First-principles data

At the harmonic transition-state theory on r²SCAN+rVV10//rev-vdW-DF2 level, the reaction Ru(EtCp)(dmpd)* → Ru(dmpd)* + (EtCp)* on Ru(0001) precovered with 10.1 H per nm² (1.59 nm² cell, dmpd: 2,4-dimethylpentadienyl) (remark: the same calculation in rev-vdW-DF2 missed its lab check on clean surfaces' barriers; the layer rearranges into a higher form than its reference, and a lower one may exist; the search may have missed a lower arrangement of the layer; any barrier to entering the layer is left out; DFT didn't follow the whole path; the saddle is mainly another motion than the bond's breaking; may be too fast, as any rise to the separated fragments isn't counted) shows a log10 of the reaction probability per collision from the gas (300 °C, if the layer doesn't block it) of -3.7.
At the harmonic transition-state theory on optB88-vdW//rev-vdW-DF2 level, the reaction Mo(C6H6)2* → Mo(cyclo[CCHCHCHCHCH])(C6H6)* + H* on Mo(110) precovered with 1.7 C6H6 per nm² (in-plane cell area 1.75 nm²) (remark: the same calculation in rev-vdW-DF2 missed its lab check on clean surfaces' barriers; any barrier to entering the layer is left out; may be too fast, as any rise to the separated fragments isn't counted) shows a log10 of the reaction probability per collision from the gas (300 °C, if the layer doesn't block it) of 0.0.